Calculated properties

1. thermal ALD of Al3Ti on Al-terminated Al3Ti(110) from Ti(N(CH3)2)2Cl2, then Al(C2H5)3, doses: 10 Pa for 2 s then 100 Pa for 10 s, with 5 s purges: a mean-field microkinetic model on optB88-vdW//rev-vdW-DF2 (worse than guessing on published processes) (remark: this model missed its lab check; growth from the precursor alone may be false; the model has no sink for the precursor's carbon, so any that stays limits growth; saturation is unsure, as dense layers rebuild the surface; no growth of Al3Ti, with solid TiC favoured; that may be false, as this functional puts deposition too far uphill) net Al growth per cycle (300 °C) 0.019 atoms/nm², net Ti growth per cycle (300 °C) 0.00 atoms/nm²
2. thermal ALD of CuAl2 on Al/Cu-terminated θ-CuAl2(101) from [Cu(Me-amd)]2, then Al(C2H5)3, doses: 10 Pa for 2 s then 100 Pa for 10 s, with 5 s purges, Me-amd: N,N'-dimethylacetamidinate: a mean-field microkinetic model on RPBE//rev-vdW-DF2 (worse than guessing on published processes) (remark: this model missed its lab check; growth from the precursor alone may be false; the precursor already loosens a ligand as it lands; the model has no sink for the precursor's carbon, so any that stays limits growth; saturation is unsure, as dense layers rebuild the surface; no growth of CuAl2, with solid C favoured; that may be false, as this functional puts deposition too far uphill) net Al growth per cycle (100 °C) 0.00 atoms/nm², net Cu growth per cycle (100 °C) 0.00 atoms/nm²